DFT results

## Hg$_3$SeTe$_4$Zn$_2$ (R3m)
hybrid DFT (HSE06) results
computed smallest direct gap: 0.315 eV
hole mass (harmonic mean over directions): 0.084 m_e

## InGa2Al3P6 (P-4m2), at 1.5 GPa
sX-LDA results
computed smallest direct gap: 1.878 eV